Relaxed structures from a DFT study of Hf on Si's site at the Lomer edge dislocation in Si (Fd-3m)

They can include metastable forms and reference structures, such as a clean host or a free molecule. Learned potentials proposed many of the starting structures, and made any amorphous part.

The defect in the dipole's cell (HfSi559, charge +2), relaxed in r2SCAN:
560
Lattice="19.118 -19.3038 -1.9265 19.1181 19.3038 1.9234 0 0 15.3992" pbc="T T T"
Si 19.192 -17.248 -0.003
Si 21.209 -15.864 -0.003
Si 17.378 -15.843 -0.003
Si 15.896 -11.676 -0.004
Si 19.628 -11.735 -0.004
Si 23.468 -11.73 -0.003
Si 12.117 -11.567 -0.004
Si 25.449 -10.367 -0.003
Si 14.046 -10.298 -0.003
Si 17.787 -10.309 -0.004
Si 21.552 -10.34 -0.004
Si 8.273 -6.47 -0.001
Si 12.115 -6.472 -0.001
Si 15.832 -6.299 -0.003
Si 19.554 -6.163 -0.004
Si 23.415 -6.15 -0.004
Si 31.29 -6.05 -0.003
Si 27.366 -6.04 -0.003
Si 10.197 -5.234 0
Si 6.492 -5.018 0
Si 13.903 -5.017 -0.001
Si 17.594 -4.8 -0.003
Si 21.427 -4.769 -0.004
Si 25.315 -4.73 -0.003
Si 33.344 -4.744 -0.003
Si 29.338 -4.592 -0.003
Si 9.008 -1.236 0
Si 11.391 -1.239 0
Si 5.411 -0.761 0
Si 14.998 -0.753 -0.001
Si 26.798 -0.786 -0.004
Si 1.541 -0.707 -0.001
Si 18.928 -0.659 -0.002
Si 35.907 -0.67 -0.004
Si 31.969 -0.569 -0.004
Si 23.078 -0.345 -0.005
Si 18.847 -18.592 1.923
Si 17.577 -14.486 1.921
Si 21.393 -14.493 1.921
Si 19.528 -13.104 1.921
Si 23.393 -13.132 1.922
Si 15.826 -12.989 1.921
Si 10.186 -9.022 1.918
Si 14.049 -9.011 1.92
Si 17.792 -8.969 1.919
Si 21.557 -8.945 1.919
Si 25.453 -8.932 1.922
Si 29.317 -8.932 1.923
Si 12.125 -7.751 1.921
Si 8.263 -7.746 1.924
Si 15.898 -7.616 1.921
Si 23.477 -7.56 1.918
Si 19.64 -7.542 1.917
Si 27.384 -7.488 1.922
Si 10.198 -3.989 1.924
Si 6.588 -3.717 1.925
Si 13.809 -3.715 1.922
Si 17.41 -3.436 1.916
Si 21.289 -3.353 1.891
Si 25.201 -3.338 1.93
Si 33.477 -3.348 1.923
Si 8.511 -2.473 1.923
Si 11.887 -2.472 1.925
Si 4.989 -2.094 1.925
Si 15.415 -2.089 1.923
Si 19.237 -2.025 1.912
Si 35.576 -2.022 1.922
Si 23.156 -1.913 1.856
Si 31.582 -1.91 1.929
Si 7.935 1.898 1.924
Si 12.442 1.896 1.924
Si 3.934 2.024 1.924
Si 16.438 2.023 1.924
Si 20.281 2.06 1.916
Si 34.507 2.096 1.92
Si 27.577 2.383 1.893
Si 30.981 2.484 1.933
Si 10.187 3.112 1.924
Si 6.039 3.346 1.924
Si 14.335 3.344 1.925
Si 18.275 3.444 1.928
Si 25.628 3.651 1.933
Si 32.91 3.724 1.923
Si 29.247 3.953 1.897
Si 8.256 7.484 1.924
Si 12.128 7.481 1.924
Si 16.032 7.571 1.926
Si 19.86 7.58 1.929
Si 23.607 7.619 1.924
Si 27.36 7.728 1.916
Si 10.194 8.924 1.924
Si 14.055 8.932 1.925
Si 17.942 8.969 1.926
Si 21.719 8.984 1.924
Si 25.451 9.01 1.922
Si 29.302 8.997 1.917
Si 23.682 12.998 1.924
Si 16.116 13.137 1.924
Si 19.98 13.111 1.924
Si 18.116 14.498 1.923
Si 21.929 14.492 1.924
Si 29.371 -3.168 1.954
Si 27.168 -1.984 1.965
Si 22.018 3.559 1.979
Si 23.873 2.126 2.077
Si 19.199 -17.248 3.847
Si 21.213 -15.864 3.847
Si 17.389 -15.842 3.847
Si 15.898 -11.676 3.846
Si 19.629 -11.735 3.845
Si 23.468 -11.729 3.846
Si 12.117 -11.574 3.838
Si 25.449 -10.368 3.846
Si 14.045 -10.302 3.842
Si 17.787 -10.309 3.844
Si 21.552 -10.339 3.844
Si 8.274 -6.471 3.848
Si 12.113 -6.476 3.847
Si 15.831 -6.301 3.844
Si 19.556 -6.158 3.831
Si 23.405 -6.158 3.844
Si 10.197 -5.235 3.849
Si 6.493 -5.019 3.849
Si 13.901 -5.02 3.847
Si 17.593 -4.798 3.84
Si 21.43 -4.758 3.819
Si 25.306 -4.747 3.845
Si 33.343 -4.743 3.849
Si 9.002 -1.24 3.849
Si 5.41 -0.762 3.85
Si 14.973 -0.762 3.848
Si 1.541 -0.707 3.849
Si 18.851 -0.701 3.844
Si 22.726 -0.673 3.84
Si 35.906 -0.668 3.846
Si 26.681 -0.579 3.84
Si 31.967 -0.552 3.848
Si 7.543 0.549 3.849
Si 12.841 0.548 3.849
Si 3.601 0.671 3.849
Si 16.787 0.672 3.849
Si 20.669 0.721 3.843
Si 34.096 0.763 3.847
Si 30.501 1.232 3.849
Si 10.189 4.572 3.849
Si 6.166 4.743 3.848
Si 25.598 4.993 3.848
Si 33.017 5.024 3.847
Si 29.287 5.204 3.83
Si 8.228 6.036 3.849
Si 12.15 6.035 3.849
Si 23.678 6.302 3.846
Si 31.215 6.448 3.835
Si 27.38 6.456 3.841
Si 21.724 10.322 3.849
Si 25.453 10.294 3.847
Si 14.062 10.364 3.85
Si 16.035 11.738 3.85
Si 19.879 11.744 3.849
Si 23.612 11.684 3.848
Si 22.122 15.848 3.848
Si 18.3 15.868 3.848
Si 20.311 17.254 3.848
Si 31.296 -6.061 3.859
Si 27.364 -6.047 3.851
Si 29.344 -4.614 3.866
Si 11.383 -1.242 3.85
Si 24.538 0.757 3.896
Si 28.12 1.217 3.853
Si 14.21 4.741 3.851
Si 18.095 4.813 3.854
Si 21.868 4.874 3.897
Si 16.099 6.17 3.852
Si 19.934 6.238 3.872
Si 17.952 10.355 3.852
Si 12.138 11.81 3.851
Si 18.849 -18.591 5.772
Si 17.581 -14.484 5.771
Si 21.394 -14.493 5.772
Si 19.531 -13.102 5.771
Si 23.393 -13.132 5.771
Si 15.829 -12.989 5.772
Si 10.188 -9.024 5.773
Si 14.045 -9.018 5.771
Si 17.793 -8.966 5.765
Si 21.553 -8.948 5.769
Si 25.45 -8.934 5.772
Si 29.316 -8.934 5.774
Si 12.125 -7.752 5.774
Si 8.266 -7.746 5.775
Si 15.894 -7.62 5.769
Si 23.472 -7.564 5.769
Si 19.641 -7.537 5.76
Si 27.38 -7.491 5.774
Si 10.191 -3.992 5.774
Si 6.584 -3.719 5.775
Si 13.798 -3.722 5.773
Si 17.385 -3.45 5.769
Si 21.219 -3.427 5.768
Si 25.168 -3.351 5.77
Si 33.468 -3.345 5.772
Si 29.327 -3.129 5.772
Si 8.505 -2.474 5.774
Si 11.879 -2.474 5.775
Si 4.986 -2.094 5.774
Si 15.399 -2.093 5.773
Si 19.205 -2.043 5.771
Si 23.067 -2.018 5.771
Si 35.571 -2.021 5.771
Si 27.068 -1.913 5.775
Si 31.571 -1.901 5.773
Si 7.936 1.898 5.774
Si 12.443 1.896 5.774
Si 3.937 2.024 5.774
Si 16.444 2.021 5.774
Si 20.302 2.052 5.773
Si 24.103 2.092 5.797
Si 34.524 2.096 5.771
Si 27.625 2.462 5.774
Si 31.003 2.472 5.77
Si 10.188 3.112 5.774
Si 6.041 3.346 5.773
Si 14.339 3.343 5.775
Si 18.289 3.437 5.775
Si 22.114 3.462 5.778
Si 25.708 3.707 5.782
Si 32.926 3.719 5.77
Si 29.31 3.981 5.77
Si 8.256 7.483 5.774
Si 12.129 7.481 5.775
Si 16.032 7.572 5.777
Si 19.857 7.589 5.791
Si 23.615 7.619 5.772
Si 27.371 7.736 5.768
Si 10.194 8.923 5.774
Si 14.055 8.932 5.775
Si 17.939 8.975 5.783
Si 21.724 8.983 5.773
Si 25.458 9.012 5.773
Si 29.31 9.002 5.767
Si 23.684 12.998 5.772
Si 16.115 13.14 5.774
Si 19.981 13.111 5.774
Si 18.116 14.498 5.774
Si 21.93 14.492 5.773
Si 19.2 -17.248 7.697
Si 21.214 -15.863 7.697
Si 17.389 -15.841 7.696
Si 15.901 -11.67 7.696
Si 19.628 -11.734 7.697
Si 23.467 -11.73 7.697
Si 12.118 -11.573 7.706
Si 25.447 -10.369 7.697
Si 14.046 -10.299 7.703
Si 17.792 -10.301 7.696
Si 21.55 -10.339 7.696
Si 8.272 -6.472 7.7
Si 12.109 -6.478 7.7
Si 15.823 -6.306 7.696
Si 19.534 -6.183 7.696
Si 23.399 -6.166 7.696
Si 27.356 -6.042 7.697
Si 31.282 -6.045 7.697
Si 10.194 -5.236 7.7
Si 6.491 -5.019 7.7
Si 13.896 -5.022 7.699
Si 17.582 -4.806 7.697
Si 21.403 -4.798 7.696
Si 25.294 -4.745 7.696
Si 33.337 -4.74 7.698
Si 29.321 -4.584 7.697
Si 9.001 -1.241 7.699
Si 11.381 -1.242 7.7
Si 5.41 -0.762 7.699
Si 14.97 -0.763 7.698
Si 1.542 -0.707 7.699
Si 18.845 -0.706 7.697
Si 22.726 -0.669 7.696
Si 35.908 -0.668 7.696
Si 26.672 -0.561 7.696
Si 31.969 -0.551 7.696
Si 7.543 0.549 7.699
Si 12.839 0.548 7.699
Si 3.602 0.671 7.699
Si 16.785 0.67 7.699
Si 20.666 0.712 7.699
Si 24.542 0.757 7.699
Si 34.099 0.764 7.696
Si 28.131 1.227 7.696
Si 30.511 1.237 7.696
Si 10.19 4.572 7.699
Si 6.167 4.743 7.698
Si 14.214 4.739 7.699
Si 18.105 4.806 7.699
Si 21.918 4.818 7.699
Si 25.607 5.023 7.697
Si 33.02 5.021 7.695
Si 29.312 5.229 7.695
Si 8.229 6.036 7.698
Si 12.152 6.033 7.699
Si 16.106 6.166 7.699
Si 19.967 6.201 7.7
Si 23.681 6.308 7.699
Si 27.396 6.469 7.697
Si 31.234 6.466 7.696
Si 21.729 10.32 7.699
Si 25.456 10.297 7.697
Si 14.063 10.361 7.703
Si 17.946 10.367 7.7
Si 16.031 11.744 7.7
Si 19.882 11.743 7.699
Si 23.615 11.686 7.698
Si 12.14 11.804 7.706
Si 22.12 15.847 7.698
Si 18.295 15.869 7.698
Si 20.309 17.254 7.698
Si 18.847 -18.591 9.622
Si 17.577 -14.485 9.622
Si 21.392 -14.493 9.622
Si 19.528 -13.103 9.622
Si 23.392 -13.132 9.622
Si 15.828 -12.986 9.62
Si 10.186 -9.021 9.629
Si 14.05 -9.009 9.625
Si 17.793 -8.966 9.627
Si 21.553 -8.948 9.623
Si 25.45 -8.934 9.622
Si 29.316 -8.935 9.619
Si 12.125 -7.75 9.629
Si 8.262 -7.746 9.626
Si 15.898 -7.614 9.626
Si 23.472 -7.564 9.624
Si 19.642 -7.537 9.632
Si 27.381 -7.491 9.619
Si 10.192 -3.991 9.625
Si 6.584 -3.718 9.625
Si 13.799 -3.72 9.623
Si 17.386 -3.45 9.623
Si 21.219 -3.427 9.623
Si 25.168 -3.351 9.622
Si 33.468 -3.344 9.622
Si 29.327 -3.129 9.621
Si 8.505 -2.473 9.625
Si 11.88 -2.474 9.625
Si 4.986 -2.094 9.624
Si 15.4 -2.092 9.624
Si 19.205 -2.043 9.625
Si 23.067 -2.018 9.622
Si 35.571 -2.021 9.621
Si 27.069 -1.913 9.618
Si 31.571 -1.901 9.62
Si 7.936 1.898 9.624
Si 12.443 1.896 9.624
Si 3.937 2.024 9.624
Si 16.444 2.021 9.624
Si 20.302 2.051 9.623
Si 24.103 2.093 9.6
Si 34.524 2.097 9.619
Si 27.625 2.462 9.618
Si 31.003 2.472 9.622
Si 10.188 3.112 9.624
Si 6.041 3.346 9.623
Si 14.339 3.343 9.624
Si 18.289 3.437 9.625
Si 22.114 3.463 9.621
Si 25.708 3.707 9.612
Si 32.925 3.719 9.621
Si 29.31 3.981 9.621
Si 8.255 7.482 9.623
Si 12.129 7.478 9.623
Si 16.035 7.568 9.622
Si 19.858 7.589 9.607
Si 23.616 7.62 9.624
Si 27.372 7.736 9.625
Si 10.194 8.92 9.623
Si 14.058 8.925 9.623
Si 17.94 8.974 9.616
Si 21.725 8.984 9.625
Si 25.459 9.012 9.622
Si 29.311 9.003 9.627
Si 23.682 12.998 9.624
Si 16.111 13.142 9.625
Si 19.979 13.111 9.623
Si 18.114 14.499 9.623
Si 21.929 14.492 9.624
Si 19.192 -17.248 11.547
Si 21.209 -15.864 11.546
Si 17.378 -15.842 11.546
Si 15.896 -11.676 11.547
Si 19.628 -11.735 11.548
Si 23.468 -11.729 11.547
Si 12.118 -11.566 11.548
Si 25.448 -10.367 11.547
Si 14.047 -10.297 11.549
Si 17.787 -10.309 11.549
Si 21.552 -10.339 11.548
Si 8.273 -6.47 11.55
Si 23.406 -6.158 11.548
Si 31.296 -6.062 11.535
Si 27.365 -6.048 11.542
Si 25.306 -4.747 11.547
Si 33.344 -4.745 11.544
Si 29.345 -4.614 11.528
Si 9.002 -1.239 11.549
Si 5.41 -0.762 11.549
Si 14.974 -0.761 11.549
Si 1.541 -0.707 11.549
Si 35.906 -0.668 11.545
Si 31.967 -0.552 11.545
Si 7.543 0.549 11.549
Si 3.602 0.672 11.549
Si 24.538 0.755 11.5
Si 34.096 0.764 11.543
Si 28.12 1.217 11.538
Si 30.502 1.233 11.544
Si 10.189 4.572 11.549
Si 6.166 4.743 11.548
Si 14.21 4.74 11.549
Si 18.096 4.812 11.545
Si 21.869 4.875 11.501
Si 25.598 4.994 11.544
Si 33.019 5.025 11.542
Si 8.227 6.036 11.549
Si 12.15 6.033 11.549
Si 16.1 6.169 11.548
Si 19.934 6.237 11.528
Si 21.724 10.322 11.549
Si 25.454 10.294 11.548
Si 14.064 10.36 11.544
Si 17.952 10.355 11.546
Si 16.035 11.737 11.546
Si 19.879 11.744 11.548
Si 23.612 11.684 11.549
Si 12.141 11.804 11.541
Si 22.12 15.848 11.548
Si 18.296 15.869 11.548
Si 20.309 17.254 11.547
Si 12.115 -6.471 11.551
Si 15.833 -6.298 11.551
Si 19.557 -6.158 11.56
Si 10.196 -5.234 11.55
Si 6.492 -5.018 11.551
Si 13.903 -5.017 11.551
Si 17.594 -4.797 11.554
Si 21.43 -4.758 11.573
Si 11.383 -1.241 11.55
Si 18.851 -0.701 11.551
Si 22.726 -0.674 11.552
Si 26.681 -0.58 11.552
Si 12.841 0.549 11.55
Si 16.787 0.672 11.551
Si 20.669 0.721 11.555
Si 29.288 5.204 11.561
Si 23.678 6.303 11.552
Si 31.216 6.449 11.557
Si 27.381 6.457 11.553
Si 23.874 2.129 13.313
Si 29.371 -3.168 13.439
Si 27.168 -1.984 13.428
Si 22.018 3.559 13.42
Si 18.847 -18.592 13.472
Si 17.574 -14.486 13.471
Si 21.391 -14.494 13.471
Si 19.527 -13.105 13.472
Si 23.392 -13.132 13.472
Si 15.823 -12.991 13.471
Si 10.187 -9.017 13.473
Si 14.049 -9.01 13.472
Si 17.792 -8.968 13.472
Si 21.558 -8.945 13.473
Si 25.453 -8.932 13.472
Si 29.317 -8.933 13.471
Si 8.262 -7.745 13.475
Si 12.126 -7.749 13.474
Si 15.898 -7.616 13.474
Si 23.478 -7.56 13.474
Si 19.641 -7.541 13.475
Si 27.384 -7.488 13.472
Si 10.198 -3.989 13.475
Si 6.588 -3.716 13.476
Si 13.81 -3.714 13.474
Si 17.411 -3.434 13.477
Si 21.29 -3.353 13.5
Si 25.201 -3.339 13.461
Si 33.478 -3.35 13.469
Si 8.51 -2.472 13.476
Si 11.887 -2.472 13.475
Si 4.988 -2.094 13.474
Si 15.416 -2.087 13.475
Si 19.238 -2.025 13.484
Si 35.575 -2.022 13.47
Si 23.157 -1.913 13.537
Si 31.583 -1.911 13.463
Si 7.935 1.898 13.474
Si 12.442 1.896 13.475
Si 3.934 2.025 13.474
Si 16.438 2.023 13.475
Si 20.28 2.06 13.48
Si 34.507 2.096 13.47
Si 27.577 2.382 13.498
Si 30.981 2.485 13.459
Si 10.187 3.112 13.474
Si 6.039 3.346 13.473
Si 14.336 3.344 13.475
Si 18.276 3.444 13.473
Si 25.629 3.654 13.462
Si 32.911 3.726 13.466
Si 29.247 3.953 13.494
Si 8.255 7.483 13.473
Si 12.128 7.481 13.473
Si 16.032 7.571 13.473
Si 19.86 7.58 13.47
Si 23.607 7.619 13.473
Si 27.36 7.728 13.478
Si 10.193 8.923 13.473
Si 14.054 8.932 13.472
Si 17.942 8.969 13.473
Si 21.719 8.984 13.474
Si 25.451 9.01 13.474
Si 29.303 8.998 13.478
Si 23.683 12.998 13.473
Si 16.117 13.136 13.472
Si 19.98 13.111 13.473
Si 18.116 14.498 13.473
Si 21.929 14.492 13.473
Si 7.544 0.549 15.399
Si 12.853 0.55 15.399
Si 3.602 0.671 15.399
Si 16.82 0.68 15.4
Si 20.787 0.749 15.399
Si 34.094 0.76 15.395
Si 28.178 1.08 15.395
Si 30.557 1.255 15.396
Hf 25.211 1.385 15.395
Si 10.188 4.573 15.398
Si 6.165 4.743 15.398
Si 14.209 4.741 15.399
Si 18.092 4.81 15.399
Si 21.882 4.843 15.399
Si 25.567 4.969 15.397
Si 33.012 5.02 15.394
Si 29.293 5.225 15.395
Si 8.227 6.037 15.398
Si 12.149 6.035 15.398
Si 16.098 6.171 15.399
Si 19.943 6.22 15.4
Si 23.665 6.302 15.399
Si 27.362 6.437 15.397
Si 31.223 6.459 15.395
Si 21.723 10.321 15.399
Si 25.452 10.296 15.397
Si 14.062 10.364 15.398
Si 17.951 10.356 15.399
Si 16.035 11.738 15.398
Si 19.878 11.743 15.398
Si 23.611 11.685 15.398
Si 12.138 11.81 15.396
Si 22.122 15.847 15.398
Si 18.299 15.868 15.398
Si 20.311 17.254 15.397
